Measurements on ZrO2 (amorphous) find a mean surface energy of 0.5 J/m² (surface in air, drop solution calorimetry). When the (0 1 0) surface plane of ZrO2 (#12) (16.3 Å thick film) is calculated with GGA-PBEsol, the γ_surf is 1.37 J/m2.
We ran GGA-PBEsol on the (1 1 0) surface plane of V5RuFe4 (#123) (8.1 Å thick film) and found that its γ_surf is 2.67 J/m2.